We ran optB88-vdW//rev-vdW-DF2 on *Mo(NH)F6 → *Mo(HF)NF5 on β-Mo2N(001) (Mo/N termination) (remark: the same calculation in rev-vdW-DF2 missed its lab check; a reactant or product has no intact minimum; further bonds break past the saddle) and found that its activation barrier from the adsorbed reactant is 0.88 eV.

We ran rev-vdW-DF2 on the reaction Ru(tmm)(CO)3* → Ru(tmm)(CO)2* + CO* on Ru/Si-terminated CsCl-type RuSi(110) (tmm: trimethylenemethane) (remark: this method missed its lab check; the saddle is mainly another motion than the bond's breaking) and found that its activation barrier from the adsorbed reactant is 0.79 eV and its energy of the transition state relative to the gas-phase reactant is 0.32 eV.

We ran r2SCAN+rVV10//rev-vdW-DF2 on the loss of one H atom from adsorbed CHC(C)OH to the Rh(211) surface, leaving CHC(C)O* and H* (remark: the same calculation in rev-vdW-DF2 missed its lab check; the slab's lower magnetic state isn't used) and found that its activation barrier from the adsorbed reactant is 0.84 eV.

When the reaction AlBrCl* → AlBr* + Cl* on Al/Sc-terminated Al3Sc(111) is calculated with optB88-vdW//rev-vdW-DF2 (remark: the same calculation in rev-vdW-DF2 missed its lab check), the activation barrier from the adsorbed reactant is 0.20 eV.